Simulation summary

[r2SCAN+rVV10 with HSE06 band edges] LaOI/ZrSe₃ heterobilayer (remark: this method failed a lab check: barrier for holes): hole barrier from the lower sheet into the upper = 1.20 eV
[r2SCAN+rVV10 with HSE06 band edges] In2Se3-tet/HfNCl heterobilayer (remark: this method failed a lab check: barrier for holes): hole barrier from the lower sheet into the upper = -1.99 eV